Calculated properties

We ran HSE06 on the F_O–F_O complex in cubic Y2O3 (charge +1, spin 1/2, about C1 symmetry, nucleus: Y with 5 O at 2.21 to 2.35 Å and 1 F at 2.49 Å, 4.07 Å from the atom with the most spin, mean of 2 alike) (remark: hardly checked against measurements for such a metal; this charge is never the stable one; the orbital term is left out, and may be large; the isotropic part lacks core polarization) and found that its principal ⁸⁹Y hyperfine value (smallest in size) is -26.9 MHz, its principal ⁸⁹Y hyperfine value (middle in size) is -27.7 MHz and its principal ⁸⁹Y hyperfine value (largest in size) is -37.0 MHz.